[transition-state theory with Eckart tunneling on r2SCAN-D4//ωB97X-D3(BJ)] gas-phase oxidative addition WCp2 + HBr → WHCp2Br (remark: the same calculation in ωB97M-V missed its lab check on rates; needs a change of spin, so may be far slower; may be far slower at low pressure; a path in another spin may be far faster; strong spin-orbit coupling is left out): log10 k (k in cm³ molecule⁻¹ s⁻¹, 100 °C, singlet path, high-pressure limit) = -17.2, log10 k (k in cm³ molecule⁻¹ s⁻¹, 200 °C, singlet path, high-pressure limit) = -16.4, log10 k (k in cm³ molecule⁻¹ s⁻¹, 300 °C, singlet path, high-pressure limit) = -15.9, log10 k (k in cm³ molecule⁻¹ s⁻¹, 400 °C, singlet path, high-pressure limit) = -15.4
[transition-state theory with Eckart tunneling on PW6B95-D3(BJ)//ωB97X-D3(BJ)] gas-phase reaction MoCp2 + SiH3NHSiH3 → MoH(N(SiH3)2)Cp2, second reactant: a molecular model of an imide bridge; surface modeled: silicon nitride (remark: not checked against measurements; needs a change of spin, so may be far slower; another path, which needs no crossing of spins, may set the rate): log10 k (k in cm³ molecule⁻¹ s⁻¹, 100 °C, singlet path, high-pressure limit) = -20.9, log10 k (k in cm³ molecule⁻¹ s⁻¹, 200 °C, singlet path, high-pressure limit) = -19.9, log10 k (k in cm³ molecule⁻¹ s⁻¹, 300 °C, singlet path, high-pressure limit) = -19.2, log10 k (k in cm³ molecule⁻¹ s⁻¹, 400 °C, singlet path, high-pressure limit) = -18.6
[transition-state theory with Eckart tunneling on ωB97M-V//ωB97X-D3(BJ)] exchange reaction BBr3(g) + SiH2Cl2(g) → BHBr2(g) + SiHBrCl2(g) (remark: not checked against measurements): log10 k at 100 °C (high-pressure limit, k in cm³ molecule⁻¹ s⁻¹) = -26.6, log10 k at 200 °C (high-pressure limit, k in cm³ molecule⁻¹ s⁻¹) = -24.2, log10 k at 300 °C (high-pressure limit, k in cm³ molecule⁻¹ s⁻¹) = -22.5, log10 k at 400 °C (high-pressure limit, k in cm³ molecule⁻¹ s⁻¹) = -21.4
[transition-state theory with Eckart tunneling on CCSD(T)//ωB97X-D3(BJ)] the gas-phase ligand exchange TaHI4 + AlH3 → TaH2I3 + AlH2I (remark: not checked against measurements; in ωB97M-V at 300 °C it's limited by collisions, so only an upper bound; overstated, as the saddle lies below the reactants; its basis overbinds saddles with such heavy atoms, so the barrier is probably too low): log10 k at 100 °C (high-pressure limit, k in cm³ molecule⁻¹ s⁻¹) = -9.4, log10 k at 200 °C (high-pressure limit, k in cm³ molecule⁻¹ s⁻¹) = -9.3, log10 k at 300 °C (high-pressure limit, k in cm³ molecule⁻¹ s⁻¹) = -9.3, log10 k at 400 °C (high-pressure limit, k in cm³ molecule⁻¹ s⁻¹) = -9.3
[transition-state theory with Eckart tunneling on PBE0-D3(BJ)//ωB97X-D3(BJ)] the gas-phase protolysis RhCl3 + H2O2 → Rh(OOH)Cl2 + HCl (remark: the same calculation in ωB97M-V missed its lab check on rates; a ground state's spin is unsure; overstated, as the saddle lies below the reactants): log10 k at 100 °C (high-pressure limit, k in cm³ molecule⁻¹ s⁻¹) = -10.3, log10 k at 200 °C (high-pressure limit, k in cm³ molecule⁻¹ s⁻¹) = -10.9, log10 k at 300 °C (high-pressure limit, k in cm³ molecule⁻¹ s⁻¹) = -11.4, log10 k at 400 °C (high-pressure limit, k in cm³ molecule⁻¹ s⁻¹) = -11.8
[transition-state theory with Eckart tunneling on PBE0-D3(BJ)//ωB97X-D3(BJ)] abstraction reaction TaF5 + GeH3 → TaF4 + GeH3F in the gas phase (remark: not checked against measurements; strong spin-orbit coupling is left out): log10 k at 100 °C (high-pressure limit, k in cm³ molecule⁻¹ s⁻¹) = -18.8, log10 k at 200 °C (high-pressure limit, k in cm³ molecule⁻¹ s⁻¹) = -17.7, log10 k at 300 °C (high-pressure limit, k in cm³ molecule⁻¹ s⁻¹) = -16.9, log10 k at 400 °C (high-pressure limit, k in cm³ molecule⁻¹ s⁻¹) = -16.3
[transition-state theory with Eckart tunneling on PW6B95-D3(BJ)//ωB97X-D3(BJ)] the gas-phase oxidative addition MoHCp(CO)2 + H2 → MoH3Cp(CO)2 (remark: the same calculation in ωB97M-V missed its lab check on rates; in ωB97M-V at 300 °C it's limited by collisions, so only an upper bound; overstated, as the saddle lies below the reactants; may be far slower at low pressure): log10 k at 100 °C (high-pressure limit, k in cm³ molecule⁻¹ s⁻¹) = -8.8, log10 k at 200 °C (high-pressure limit, k in cm³ molecule⁻¹ s⁻¹) = -8.8, log10 k at 300 °C (high-pressure limit, k in cm³ molecule⁻¹ s⁻¹) = -8.7, log10 k at 400 °C (high-pressure limit, k in cm³ molecule⁻¹ s⁻¹) = -8.7
[transition-state theory with Eckart tunneling on ωB97M-V//ωB97X-D3(BJ)] exchange reaction MoH(O)2Cl(g) + AlH3(g) → MoH2(O)2(g) + AlH2Cl(g) (remark: not checked against measurements; in ωB97M-V at 300 °C it's limited by collisions, so only an upper bound; one step's saddle wasn't found in DFT; overstated, as the saddle lies below the reactants; the pair may be trapped as a complex): log10 k at 100 °C (high-pressure limit, k in cm³ molecule⁻¹ s⁻¹) = -9.4, log10 k at 200 °C (high-pressure limit, k in cm³ molecule⁻¹ s⁻¹) = -9.3, log10 k at 300 °C (high-pressure limit, k in cm³ molecule⁻¹ s⁻¹) = -9.3, log10 k at 400 °C (high-pressure limit, k in cm³ molecule⁻¹ s⁻¹) = -9.2
[transition-state theory with Eckart tunneling on r2SCAN-D4//ωB97X-D3(BJ)] gas-phase proton-transfer reaction SiCl3F + HF → SiCl2F2 + HCl (remark: the same calculation in ωB97M-V missed its lab check on rates): log10 k at 100 °C (high-pressure limit, k in cm³ molecule⁻¹ s⁻¹) = -27.6, log10 k at 200 °C (high-pressure limit, k in cm³ molecule⁻¹ s⁻¹) = -24.5, log10 k at 300 °C (high-pressure limit, k in cm³ molecule⁻¹ s⁻¹) = -22.5, log10 k at 400 °C (high-pressure limit, k in cm³ molecule⁻¹ s⁻¹) = -21.1
[transition-state theory with Eckart tunneling on PBE0-D3(BJ)//ωB97X-D3(BJ)] gas-phase proton-transfer reaction SiBr4 + CH3SH → SiBr3SCH3 + HBr (remark: the same calculation in ωB97M-V missed its lab check on rates; part of the path wasn't followed, so the barrier may be higher): log10 k at 100 °C (high-pressure limit, k in cm³ molecule⁻¹ s⁻¹) = -27.2, log10 k at 200 °C (high-pressure limit, k in cm³ molecule⁻¹ s⁻¹) = -24.5, log10 k at 300 °C (high-pressure limit, k in cm³ molecule⁻¹ s⁻¹) = -22.7, log10 k at 400 °C (high-pressure limit, k in cm³ molecule⁻¹ s⁻¹) = -21.3
[transition-state theory with Eckart tunneling on PW6B95-D3(BJ)//ωB97X-D3(BJ)] the gas-phase protolysis SiH2FN(CH3)2 + HF → SiHF2N(CH3)2 + H2 (remark: the same calculation in ωB97M-V missed its lab check on rates): log10 k at 100 °C (high-pressure limit, k in cm³ molecule⁻¹ s⁻¹) = -26.9, log10 k at 200 °C (high-pressure limit, k in cm³ molecule⁻¹ s⁻¹) = -24.0, log10 k at 300 °C (high-pressure limit, k in cm³ molecule⁻¹ s⁻¹) = -22.1, log10 k at 400 °C (high-pressure limit, k in cm³ molecule⁻¹ s⁻¹) = -20.8
[transition-state theory with Eckart tunneling on PW6B95-D3(BJ)//ωB97X-D3(BJ)] homogeneous gas reaction GeCl4 + GeH2 → GeH2ClGeCl3 (bond insertion) (remark: the same calculation in ωB97M-V missed its lab check on rates; overstated, as the saddle lies below the reactants; may be far slower at low pressure): log10 k at 100 °C (high-pressure limit, k in cm³ molecule⁻¹ s⁻¹) = -12.1, log10 k at 200 °C (high-pressure limit, k in cm³ molecule⁻¹ s⁻¹) = -12.4, log10 k at 300 °C (high-pressure limit, k in cm³ molecule⁻¹ s⁻¹) = -12.6, log10 k at 400 °C (high-pressure limit, k in cm³ molecule⁻¹ s⁻¹) = -12.7
[transition-state theory with Eckart tunneling on PBE0-D3(BJ)//ωB97X-D3(BJ)] gas-phase proton-transfer reaction BCl3 + CH3C(O)OH → BCl2OC(CH3)(O) + HCl (remark: the same calculation in ωB97M-V missed its lab check on rates; overstated, as the saddle lies below the reactants): log10 k at 100 °C (high-pressure limit, k in cm³ molecule⁻¹ s⁻¹) = -11.8, log10 k at 200 °C (high-pressure limit, k in cm³ molecule⁻¹ s⁻¹) = -12.3, log10 k at 300 °C (high-pressure limit, k in cm³ molecule⁻¹ s⁻¹) = -12.7, log10 k at 400 °C (high-pressure limit, k in cm³ molecule⁻¹ s⁻¹) = -12.9
[transition-state theory with Eckart tunneling on PW6B95-D3(BJ)//ωB97X-D3(BJ)] gas-phase proton-transfer reaction MoO2Cl2 + CH3SH → MoO2(CH3S)Cl + HCl (remark: the same calculation in ωB97M-V missed its lab check on rates): log10 k at 100 °C (high-pressure limit, k in cm³ molecule⁻¹ s⁻¹) = -22.3, log10 k at 200 °C (high-pressure limit, k in cm³ molecule⁻¹ s⁻¹) = -20.7, log10 k at 300 °C (high-pressure limit, k in cm³ molecule⁻¹ s⁻¹) = -19.5, log10 k at 400 °C (high-pressure limit, k in cm³ molecule⁻¹ s⁻¹) = -18.7
[transition-state theory with Eckart tunneling on r2SCAN-D4//ωB97X-D3(BJ)] gas-phase reaction Hf(CH3O)(MeCp)2(CH3) + cyclo[OSiH2OSiH2OSiH2] → Hf(OSiH2OSiH2OSiH2(cyclo[C(CH3)CHCHCHCH]))(CH3O)(MeCp)(CH3), second reactant: a molecular model of a siloxane ring of three Si; surface modeled: silica (remark: not checked against measurements; a far lower saddle may exist): log10 k at 100 °C (high-pressure limit, k in cm³ molecule⁻¹ s⁻¹) = -38.3, log10 k at 200 °C (high-pressure limit, k in cm³ molecule⁻¹ s⁻¹) = -33.6, log10 k at 300 °C (high-pressure limit, k in cm³ molecule⁻¹ s⁻¹) = -30.5, log10 k at 400 °C (high-pressure limit, k in cm³ molecule⁻¹ s⁻¹) = -28.3
[transition-state theory with Eckart tunneling on PBE0-D3(BJ)//ωB97X-D3(BJ)] gas-phase abstraction Sb(N(CH3)2)3 + H → Sb(CH3NCH2)(N(CH3)2)2 + H2: log10 k at 100 °C (high-pressure limit, k in cm³ molecule⁻¹ s⁻¹) = -10.3, log10 k at 200 °C (high-pressure limit, k in cm³ molecule⁻¹ s⁻¹) = -10.3, log10 k at 300 °C (high-pressure limit, k in cm³ molecule⁻¹ s⁻¹) = -10.3, log10 k at 400 °C (high-pressure limit, k in cm³ molecule⁻¹ s⁻¹) = -10.3